Calculated properties

Compound & Symmetry & System & Theory & Remark & Result \\
\hline
C7H5IO2 & P2_1, monoclinic & pressurized to 4.5 GPa & PET-OMat-S+D3(BJ) (machine-learned potential) & without LO-TO splitting & highest optical phonon frequency at Γ 3149 cm^-1 \\
Ru2As3P & Pm, monoclinic & - & DFT-PBEsol & - & transverse acoustic velocity vT in polycrystalline form 3.911 km/s; θD^el 511.4 K \\
Rb2TeO2F4 & I4/m, tetragonal & - & HLE16 & - & long-wavelength index of refraction (isotropic average) 1.363; birefringence (ne − no) 0.047 \\
TiW4 & I4/m & - & PET-MAD-S 1.6 (machine-learned potential) & - & atomic volume 16.0 Å^3/atom \\
AgCo4 & I4/m, tetragonal & +3% (001) biaxial strain, out-of-plane dimension fixed & DFT-PBEsol & - & strain-induced change in total energy 24.49 meV per atom; average in-plane stress (σxx + σyy)/2 (tensile > 0) 10.48 GPa \\
C4Br4S3 & P-1, triclinic & pressurized to 3 GPa & HSE06+D3 & - & distance from S to its farthest first-shell neighbor 1.719 Å; relative change in volume ΔV/V0 -20.07 % \\
CoRuAs2 & P21/m & - & DFT (r2SCAN) & - & calculated energy gap 0.00 eV \\
CdAl4As2P2S & Pm, monoclinic & -1.5% (001) biaxial strain & hybrid DFT (HSE06) & - & calculated smallest valence-to-conduction band gap at the same k-point 2.240 eV; strain-induced change in total energy 5.434 meV per atom; average in-plane stress (σxx + σyy)/2 (tensile > 0) -2.595 GPa \\
CmS2 & P2_1/m, monoclinic & - & HISS & - & net magnetization 0.02 μB/atom \\
α-silver gallium oxide & - & - & DFT-PBEsol & - & C33 438.4 GPa; C44 16.31 GPa; Poisson's ratio νH in the Hill approximation 0.357 \\
oxygen & P4_12_12, tetragonal & - & PBEsol+D3 & - & net magnetization 1.00 μB/atom \\
V4Fe5Ge & P4/mmm, tetragonal & - & DFT (r2SCAN) & doubtful & optical reflectance for 589 nm light 50.66 % \\
Hf2NbSe6 & C2/m, monoclinic & - & TASK & - & density of electronic states g(E) within roughly 0.2 eV on either side of the Fermi level 0.329 states/eV per atom \\
Ti2Mo5Co & Pmmm, orthorhombic & - & PET-OMat-S (machine-learned potential) & - & modulus of rigidity (Hill average) 71.44 GPa; VRH Young's modulus 192.2 GPa; Poisson's ratio νH in the Hill approximation 0.345; longitudinal acoustic velocity (polycrystalline average) 5.897 km/s; transverse acoustic velocity vT in polycrystalline form 2.868 km/s; θD^el 387.6 K \\
Cr6WSi & Pm-3, cubic & - & r2SCAN+rVV10 & - & density of electronic states g(E) within roughly 0.2 eV on either side of the Fermi level 0.881 states/eV per atom \\
Co4PtNi3 & C2/m, monoclinic & - & DFT (r2SCAN) & - & net magnetization 1.25 μB/atom \\
Ta2Cr3 & I4/mmm & - & DFT-PBEsol & - & E_form 0.00 eV/atom \\
ZrPd8 & I4/mmm, tetragonal & - & PET-OMat-S (machine-learned potential) & - & bulk modulus 161 GPa \\
W4PtGaS8 & F-43m, cubic & - & DFT-PBEsol & doubtful: the average over energy may be far from the value at the Fermi level itself, and can even change the other way & density of electronic states g(E) within roughly 0.4 eV on either side of the Fermi level 0.454 states/eV per atom \\
Fr5BrClI3 & P-1 & P1 order with 42% unlike pairs & PET-MAD-S 1.6 (machine-learned potential) & - & atomic volume 55.3 Å^3/atom \\
La3Cu2Sn4 & C2/m, monoclinic & +2% (100) biaxial strain & DFT-PBEsol & - & atomic volume 26.1 Å^3/atom \\
indium niobate & C2/c, monoclinic & - & DFT (r2SCAN) & - & optical absorption threshold at 10 per micron 4.107 eV; optical reflectance for 589 nm light 16.23 %; optical constant n at 589 nm 2.349; absorption index k at 589 nm 0.000; optical constant n at 193 nm 2.254; absorption index k at 193 nm 1.125 \\
LaYSbBi & R3m, rhombohedral & ε_[11-20] = +2%, uniaxial & BEEF-vdW & - & calculated energy gap 0.00 eV \\
Ir2Pt7 & P-31m, trigonal & - & AM05 & - & density of electronic states g(E) within roughly 0.2 eV on either side of the Fermi level 1.614 states/eV per atom \\
ThZrTiO6 & Cm, monoclinic & - & DFT (r2SCAN) & - & calculated smallest valence-to-conduction band gap at the same k-point 3.798 eV \\
GaB2NSb2 & P3m1 & - & PET-MAD-S 1.6 (machine-learned potential) & - & E_form 0.12 eV/atom \\
lanthanum ferrite & Imma, orthorhombic & +1.6% (001) biaxial strain & hybrid DFT (HSE06) & doubtful & calculated energy gap 1.85 eV \\
Sb4TeSe3Cl4 & P3m1, trigonal & -2.4% (0001) biaxial strain & HSE06+D3 & - & atomic volume 29.3 Å^3/atom \\
Cd2RhAl3 & R-3m & at 10 GPa & DFT-PBEsol & - & bulk modulus 150 GPa \\
Mg3HfTi2Ag6 & Cmmm, orthorhombic & ε_[100] = -2%, uniaxial & DFT-PBEsol & - & net magnetization 0.14 μB/atom \\
Ni3Co & P6_3/mmc, hexagonal & - & DFT (LDA) & - & atomic volume 10.1 Å^3/atom \\
Au4Ga3Bi3 & P3m1 & +0.5% biaxial strain in the (0001) plane & hybrid DFT (HSE06) & - & density of electronic states g(E) within roughly 0.2 eV on either side of the Fermi level 0.340 states/eV per atom; strain-induced change in total energy 0.431 meV per atom; average in-plane stress (σxx + σyy)/2 (tensile > 0) 0.468 GPa \\